- NiCrF7 (space group I4/m): r²SCAN+U+rVV10 formation energy -2.23 eV/atom